BaCdSbF in P4/nmm, (100) surface, 4.6 Å film by DFT (PBE) => EA 3.01 eV